Calculated properties

According to DFT-PBEsol, orthorhombic Ba2Hf13O22 in Cmce (keeping the Ba2Ti13O22 lattice) has an electronic DOS in a window of about ±0.4 eV centered on the Fermi energy of 0.233 states/eV per atom.

According to DFT-r2SCAN, Pb3Ag2Zn2P4 in P-3m1 has an electronic DOS in a window of about ±0.4 eV centered on the Fermi energy of 0.145 states/eV per atom.

At the DFT-PBEsol level, MnFe2PdNi2 in Pmmm (at 4.5 GPa) shows an electronic DOS in a window of about ±0.4 eV centered on the Fermi energy of 0.967 states/eV per atom and a highest spin moment of any atom of 2.805 μ_B.

According to DFT-HSE06, monoclinic La8S3Sb2Sc2Se in C2/m (keeping the La8Al2Sb2SeS3 lattice) has an electronic DOS in a window of about ±0.4 eV centered on the Fermi energy of 0.663 states/eV per atom.